[r²SCAN] Sr₂PtSnO₆ [P2₁/c]: average Bader volume of Sr = 15.5 Å^3, average Bader volume of Pt = 12.3 Å^3, average Bader volume of Sn = 9.6 Å^3, average Bader volume of O = 12.6 Å^3
[r²SCAN] EuZn2 [Imma]: average Bader volume of Eu = 21.3 Å^3, average Bader volume of Zn = 21.7 Å^3
[r2SCAN+rVV10] FrBCl4 [Pmn21]: average Bader volume of Fr = 43.7 Å^3, average Bader volume of B = 2.5 Å^3, average Bader volume of Cl = 32.7 Å^3
[r2SCAN+U] Ag₂MnCl₆ [P2₁/c]: average Bader volume of Ag = 18.1 Å^3, average Bader volume of Mn = 9.8 Å^3, average Bader volume of Cl = 28.4 Å^3